DFT results

r2SCAN predicts that orthorhombic Gd2O6Pu (#71) has a m*h,a of 1.2 m_0, a m*h,b of 2.1 m_0 and a c-axis hole effective mass of 2.4 m_0.
r2SCAN gives monoclinic BiO3Y (#15) a m* of holes at 15° from the normal to (100) of 3.6 m_0, a m*h,b of 6.6 m_0 and a m* of holes at 15° from the c-axis of 8.9 m_0.
r2SCAN predicts that rhombohedral Cr3GaSe8Ti (#160) has a hole effective mass in the ab plane of 1.7 m_0 and a c-axis hole effective mass of 1.9 m_0.
r²SCAN+rVV10 predicts that Ra4Te3Se (Cmmm) has a c-axis hole effective mass of 0.83 m_0, a m*h,a of 0.92 m_0 and a m*h,b of 1.0 m_0.
r²SCAN+rVV10 gives monoclinic AgBiS4Sr2 (#10) a m*h,b of 0.39 m_0, an effective hole mass 3° away from the [101] direction of 0.68 m_0 and an effective hole mass 4° away from the [10−1] direction of 12 m_0.
r²SCAN+rVV10 gives monoclinic C3H3CuN2 (#14) a m*h,b of 1.9 m_0, a m* of holes at 12° from the c-axis of 7.4 m_0 and a m* of holes at 12° from the normal to (100) of 24 m_0.
r2SCAN gives Sr2N2S (C2/c) a m* of holes at 16° from the c-axis of 2.0 m_0, a m*h,b of 2.5 m_0 and a m* of holes at 16° from the normal to (100) of 9.5 m_0.
r²SCAN+rVV10 gives hexagonal AtCs3O (#194) a hole effective mass in the ab plane of 25 m_0 and a c-axis hole effective mass of 6.0 m_0.
r²SCAN+rVV10 predicts that tetragonal Ba2Bi2Ca2S (#139) has a hole effective mass in the ab plane of 0.35 m_0 and a c-axis hole effective mass of 0.60 m_0.
r²SCAN+U predicts that triclinic FeMnO6Ti2 (#1) has a m* of holes at 9° from the normal to (100) of 17 m_0.
r²SCAN+rVV10 predicts that trigonal BrCrSe (#156) has a hole effective mass in the ab plane of 2.7 m_0 and a c-axis hole effective mass of 0.86 m_0.
r²SCAN+rVV10 gives C10H17NO (P-1) a m* of holes at 22° from the normal to (100) of 2.1 m_0 and a m* of holes at 13° from the c-axis of 20 m_0.
r²SCAN+rVV10 predicts that C20H12N2O2 (P-1) has a mh* (17° from c*) of 3.4 m_0, a m* of holes at 10° from the normal to (100) of 29 m_0 and a hole mass mh at 17° off the b-axis of 35 m_0.
r²SCAN+rVV10 predicts that Cs2Rb2BeSb2 (R-3m) has a hole effective mass in the ab plane of 2.3 m_0 and a c-axis hole effective mass of 13 m_0.
r²SCAN+U gives monoclinic CoGeLa2O6 (#14) a mh* (11° from c*) of 2.4 m_0, a m*h,b of 3.7 m_0 and a hole effective mass mh* at 11° from [100] of 5.3 m_0.
r²SCAN+U+rVV10 gives orthorhombic ordered TiI1.5Cl1.5 (#38) a m*h,a of 1.2 m_0, a c-axis hole effective mass of 6.2 m_0 and a m*h,b of 46 m_0.